Calculated properties

NiSmSrO4 in I4mm was studied in r2SCAN, where its energy relative to competing phases equals -10 meV per atom and its density of states at the Fermi level equals 0.08 per eV per atom.
Within r2SCAN+rVV10, InBiS2 in Pnma (nonmagnetic calculation) is found to have a crystal density of 6.00 g/cc, an E_coh of 3.30 eV per atom and a density of states at the Fermi level of 0.032 per eV per atom.
zircon-type VLuO4 was studied in r2SCAN, where its rigidity modulus equals 58 GPa and its Young's modulus equals 154 GPa.
Ir3Ge7 in Im-3m was studied in r2SCAN, where its formation energy equals -0.2 eV per atom.
Within r2SCAN, Hf2SiAsTe2 in P-4m2 is found to have a ρ(300 K) for 8 nm × 8 nm wire from r2SCAN of 25.4 micro-ohm cm.
BaAg2(O2)Br2 in I4/mmm was studied in r2SCAN+rVV10, where its computed E_gap equals 1.3 eV.
Ba3O2 in P4/nmm (spin-orbit: if heavy) was studied in r2SCAN with the coupling to phonons, where its electronic heat capacity coefficient calculated with r2SCAN, after any correction for spin-orbit interaction equals 7.50 mJ/(mol K²).
HfAlTe in P4/nmm was studied in r2SCAN+D4, where its volume equals 22 Å³ per atom.
Mg5SiO4 in R-3m was studied in r2SCAN, where its bulk elastic modulus equals 134 GPa.
Tc3Re2Mo3Zr4 in P-6m2 was studied in r2SCAN, where its crystal density equals 10.38 g/cc, its energy relative to competing phases equals 44 meV per atom, its E_coh equals 6.36 eV per atom and its density of states at the Fermi level equals 1.07 per eV per atom.
Within r2SCAN+rVV10, BiSb2As in P4mm is found to have a total magnetic moment per atom of 0.0 μB per atom.
Ga3OCl5 in P21/c was studied in r2SCAN+rVV10, where its rigidity modulus equals 4 GPa and its Young's modulus equals 11 GPa.
Within r2SCAN, orthorhombic perovskite ScSmO3 is found to have a r2SCAN-BTE phonon thermal conductivity at 300 K, maximised over all directions of 5.00 W/mK and a κ_lat/α_linear (r2SCAN, 300 K) of 0.60 MW/m.
SiC in P6_3 was studied in r2SCAN, where its crystal density equals 3.18 g/cc, its energy relative to competing phases equals 38 meV per atom and its E_coh equals 6.40 eV per atom. As measured, SiC (mixed 4H and 6H, P63mc) has a density of 3.21 g/cm³ (ceramic, sintered with 1.5 wt% C added, about 0.6 wt% O in powder). As measured, SiC (phase not stated) has a cohesive energy of 1185 kJ/mol, or 6.141 eV per atom.
The (100) surface of Ga3AsS3 in Pmn2_1 was studied in r2SCAN+rVV10, where its valence band maximum below the vacuum level equals 6.2 eV.
Within r2SCAN, TlTi3 in Pm-3n is found to have a formation energy of -0.1 eV per atom.
Mg5OS4 in P3m1 was studied in r2SCAN+rVV10, where its bulk elastic modulus equals 80 GPa.
Within r2SCAN+rVV10, PrK2SbS4 in P2_1 is found to have a rigidity modulus of 21 GPa and a Young's modulus of 52 GPa.
Within r2SCAN, quasi-harmonic to first order, L12 Ni3Si is found to have a r²SCAN orientation-averaged coefficient of linear thermal expansion at 300 K of 11.1 10⁻⁶/K, a linear thermal expansivity α averaged from 300 K to 1000 K using the r2SCAN meta-GGA of 12.1 10⁻⁶/K, an average Grüneisen parameter at 300 K (r2SCAN) of 2.17 and a r2SCAN thermal pressure coefficient at 300 K of 7.80 MPa/K. Experiment gives Ni3Si (Pm-3m) a linear thermal expansion coefficient of 9 10⁻⁶/K (293 to 643 K).
Within r2SCAN, ZrHf2MgN4 in I4/mmm is found to have a volume of 11 Å³ per atom.
IrThSb in P6_3mc was studied in r2SCAN, where its computed E_gap equals 0.0 eV.
NbSnBaRbO6 in F-43m was studied in DD-r2SCANH with spin-orbit coupling, where its computed E_gap equals 5.5 eV.
CrNdGeO5 in Pbam was studied in r2SCAN, where its crystal density equals 6.25 g/cc and its energy relative to competing phases equals -26 meV per atom.
Within r2SCAN+U, the (22-1) surface of NiGeO3 in C2/c is found to have a surface energy σ of 1.1 J/m2.
Within strained cells' levels (r2SCAN, without spin-orbit coupling), Heusler TiRu2Si is found to have a hole deformation potential of 1.9 eV.
Within r2SCAN, ZnSc2B6 in P6/mmm is found to have a bulk elastic modulus of 188 GPa.
Within HSE06, Al2AuCuTe4 in I-42m is found to have a total magnetic moment per atom of 0.0 μB per atom.
Within r2SCAN+rVV10, InRbTe2 in I4/mcm (remark: without LO-TO splitting) is found to have a maximum zone-center phonon frequency (no LO-TO splitting) of 188 cm-1.
Within r2SCAN, the (0001) surface of NbNS in R-3m is found to have a valence band maximum below the vacuum level of 6.7 eV.
The (131) surface of Mn3LiGe2Te6 in C2/m was studied in r2SCAN, where its surface energy σ equals 0.3 J/m2.
SnMnGeO6 in Pna2_1 was studied in Boltzmann equation in r2SCAN+U (remark: without scattering by spins), where its r2SCAN+U Boltzmann-transport phonon thermal conductivity anisotropy factor (highest/lowest direction) at T = 300 K equals 1.11, its smallest principal value of the lattice thermal conductivity tensor at 300 K from the Boltzmann transport equation with r²SCAN+U equals 15.21 W/mK and its κl,avg at T = 300 K from r²SCAN+U equals 15.9 W/mK.
Within phonons at Γ and the response to a field (r2SCAN), MoLiO2 in P-1 (temperature: 900, bands: hse06, carriers: holes, doping: 19) is found to have a low-frequency dielectric constant used as input to AMSET of 18.4 and an effective phonon energy for polar optical scattering of 67 meV.